DFT results

At the r2SCAN, from the optical spectrum level, PtAuGa<sub>4</sub> [P4/mmm] shows a plasma energy of the free electrons of 7.66 eV. At the r2SCAN, from the optical spectrum level, Cs<sub>6</sub>AuCd [Amm2] shows a plasma energy of the free electrons of 1.65 eV. At the r2SCAN+rVV10, from the optical spectrum level, Ba<sub>2</sub>PbInO<sub>6</sub> [C2/m] shows a plasma energy of the free electrons of 1.91 eV. According to r2SCAN+rVV10, from the optical spectrum, ordered CuSe<sub>0.75</sub>S<sub>0.25</sub> [P6<sub>3</sub>/mmc] (wavelength: 1064, thickness: 10) has a plasma energy of the free electrons of 3.03 eV. According to r2SCAN, from the optical spectrum, In<sub>2</sub>AlS<sub>4</sub> [Fd-3m] has a plasma energy of the free electrons of 3.69 eV. At the r2SCAN, from the optical spectrum level, BaGaN [P4/nmm] shows a plasma energy of the free electrons of 2.44 eV. According to r2SCAN, from the optical spectrum, Na4Li8Sn3Sb [P63mc] has a plasma energy of the free electrons of 2.30 eV. At the r2SCAN, from the optical spectrum level, CuPdAl2O4 [R-3m] shows a plasma energy of the free electrons of 2.84 eV. At the r2SCAN, from the optical spectrum level, K<sub>3</sub>Ge [P1] (wavelength: 555, thickness: 200) shows a plasma energy of the free electrons of 1.71 eV. At the r2SCAN, from the optical spectrum level, Rb3Ag [P21/m] (wavelength: 633, thickness: 10) shows a plasma energy of the free electrons of 2.57 eV. At the r2SCAN, from the optical spectrum level, Sc<sub>2</sub>SbI<sub>2</sub> [P-3m1] shows a plasma energy of the free electrons of 2.72 eV. According to PBEsol, from the optical spectrum, Ti<sub>7</sub>O<sub>8</sub>N<sub>3</sub> [C2/m] (wavelength: 555, thickness: 200) has a plasma energy of the free electrons of 2.94 eV. According to r2SCAN+rVV10, from the optical spectrum, Ba<sub>3</sub>LaZr<sub>2</sub>Ti<sub>2</sub>N<sub>8</sub> [Pm] has a plasma energy of the free electrons of 1.65 eV. According to r2SCAN, from the optical spectrum, MgCu4P2 [P42/mnm] (wavelength: 633, thickness: 10) has a plasma energy of the free electrons of 3.16 eV. At the r2SCAN, from the optical spectrum level, Tm26S33 [Cm] (wavelength: 633, thickness: 10) shows a plasma energy of the free electrons of 2.45 eV. At the r2SCAN+rVV10, from the optical spectrum level, Rb10Ag3O4 [R-3m] shows a plasma energy of the free electrons of 2.43 eV.